m-hafnium oxide, oxygen divacancy (V(O)–V(O)), charge -3, spin 1/2, on the O site with 4 Hf at a mean 2.20 Å and the O site with 4 Hf at a mean 2.20 Å, about Ci symmetry, nucleus: Hf with 6 O at 2.07 to 2.28 Å, with the most spin, mean of 2 alike by r²SCAN on HSE06 geometries (remark: hardly checked against measurements for such a metal; the orbital term is left out, and may be large; the isotropic part lacks core polarization) => isotropic hyperfine coupling constant of ¹⁷⁷Hf -11.1 MHz, dipolar ¹⁷⁷Hf hyperfine coupling constant T (A∥ = a_iso + 2T) -2.84 MHz